| compound | space group | method | remark | average distance from the Nb site to its 6 nearest neighbors [Å] |
|---|---|---|---|---|
| NbTi$_{2}$W$_{3}$N$_{6}$ | No. 156 | r2SCAN meta-GGA | doubtful | 2.235 |
| Ni$_{4}$NbGe$_{3}$ | No. 6 | DFT-LDA | - | 2.604 |
| Hf$_{5}$NbN$_{6}$ | No. 10 | DFT (PBEsol) | - | 2.262 |
| NbCr$_{3}$O$_{8}$ | No. 6 | DFT (PBE) | - | 1.994 |
| TaNb$_{5}$N$_{6}$ | No. 12 | DFT-LDA | - | 2.212 |
| NbSnS$_{4}$ | No. 12 | rev-vdW-DF2 | - | 2.486 |